## Si dangling bond with two C back-bonds and one N back-bond near the nitridated SiO2/4H-SiC(11-20) interface, 0.6 Å into the 4H-SiC from interface 1, total charge 0, reaction: Si• + HF → Si-F + H
r2SCAN+rVV10 results
remark: one path at one site in one model; the products have a lower arrangement; not checked against measurements
reverse reaction barrier: 1.12 eV
reaction energy: -0.39 eV